We ran r²SCAN ΔSCF on a Zn atom (with a share of the trapped electrons; neighbours O at 1.94 and 2.07 Å; nearest metal Ga at 2.51 Å; 1.57 Å from the defect) at an O vacancy (charge 0; the missing O was bonded to 1 In, 1 Ga and 1 Zn; nearest metals Zn at 1.6 Å, Ga at 1.8 Å, In at 2.5 Å, Zn at 2.6 Å and In at 3.1 Å) in low-density a-InGaZnO4 (ρ = 5.24 g/cm³) (remark: not checked against measurements; a learned potential made the glass) and found that its XPS chemical shift ΔEb of the Zn 2p level relative to its mean in the defect-free film is 0.39 eV.